First-principles data

We ran r²SCAN+rVV10 on BrC2LaO6 (C2/c) and found that its total magnetic moment per atom is 0.00 μB per atom. When As7O24PrTi6 (P1) is calculated with r2SCAN (remark: 4f moments left out), the total magnetic moment per atom is 0.00 μB per atom. We ran r²SCAN+rVV10 on BaMn2O4 (P2_1/m) and found that its total magnetic moment per atom is 0.00 μB per atom. We ran r²SCAN+rVV10 on B6Ba6O18SrZr (R-3) and found that its total magnetic moment per atom is 0.00 μB per atom. We ran r2SCAN on CdCu2SSe3Sn (Cm) and found that its total magnetic moment per atom is 0.00 μB per atom. When NiPt2Te2 (C2/c) is calculated with r²SCAN+rVV10, the total magnetic moment per atom is 0.00 μB per atom. We ran HSEsol on Cd2SSe2Zn (Cmc2_1) and found that its total magnetic moment per atom is 0.00 μB per atom. When Mg18O27TiZn8 (R-3m) is calculated with r2SCAN (remark: the magnetic order is undecided), the total magnetic moment per atom is 0.03 μB per atom.